Computed values

In4Ga3As7 (R3m), R3m order with 29% unlike pairs by GGA-PBE → lattice parameter a 4.246 Å, cell parameter along the c axis 72.96 Å, volumetric mass density 5.216 g/cm^3, mean distance to the closest neighbouring atom 2.564 Å
Mo3 S3 Te5 W1 (Pm), at a pressure of 1 GPa by LDA → theoretical smallest valence-to-conduction band gap at the same k-point 0.921 eV
Ga5 N6 Y1 (C2/m) by GGA-PBE → volumetric mass density 6.711 g/cm^3, mean distance to the closest neighbouring atom 2.077 Å, lattice parameter a 13.44 Å, b 3.150 Å, cell parameter along the c axis 6.276 Å, lattice parameter β (conventional cell) 103.7 degrees
Al16 Fe3 Tm4 (P4/mmm) by GGA-PBE → E$_{form}$ -0.4 eV/atom
ordered W$_{0.25}$Mo$_{0.75}$S$_{2}$ (Cmcm) by PBE+D3(BJ) → volumetric mass density 5.823 g/cm^3, mean distance to the closest neighbouring atom 2.399 Å, lattice parameter a 6.300 Å, b 10.91 Å, cell parameter along the c axis 12.08 Å
YCo3B4O12 (R32) by r²SCAN → magnetization M 0.0 μB/atom
O3 S1 Zr2 (Pmm2), biaxially strained by +1% in the (001) plane by GGA-PBE → lattice parameter a 3.996 Å, b 7.318 Å, cell parameter along the c axis 7.002 Å, volumetric mass density 4.258 g/cm^3, mean distance to the closest neighbouring atom 2.109 Å, minimum first-shell distance around S 2.582 Å
CdZnSSe (P3m1), +0.5% biaxial strain in the (0001) plane by GGA-PBE → energy relative to the unstrained structure 0.241 meV atom⁻¹, half-trace of the in-plane stress tensor (compression negative) 0.489 GPa